First-principles data

Formula, Space group, Case, Functional, Result
NiCaCN, -, "(100)-oriented slab, about 9 Å thick (on the ordered crystal's own axes)", DFT (PBEsol), cell length a 3.424 Å; unit-cell edge length b 7.359 Å; average nearest-neighbor distance ⟨dNN⟩ 1.754 Å; thickness t measured between outermost atomic centres 6.927 Å
Mg6Ga2N, Fm-3m, "(111) surface, 19.8 Å film", r2SCAN+D3(BJ)+SOC, E_vac − EF 3.90 eV
SnTa3, Pm-3n, "antimony atom occupying a tantalum lattice site (Sb_Ta), 1 in 24", HSE06 hybrid DFT, density of states within about 0.4 eV of the Fermi energy 0.552 states/eV per atom
Fe4YbGe2, P4_2/mnm, "(1 0 0) face, 10.6 Å film", HSE03, magnetic moment 1.52 μ_B/atom
PbAu2Y2, -, "(100)-oriented slab, about 8 Å thick, with Cd for the outermost Au", DFT (PBEsol), E_vac − EF 3.60 eV
HfSeTe, F-43m, "(100) surface, 9.7 Å film", HSE06 hybrid DFT, CBM depth below vacuum 4.87 eV
BiInTi6, Pm-3, -, r2SCAN+SOC, density of states within about 0.4 eV of the Fermi energy 1.416 states/eV per atom
YScIr, Pnma, "(001) surface, 12.8 Å film", MS-B86bl, density of states within about 0.2 eV of the Fermi energy 0.920 states/eV per atom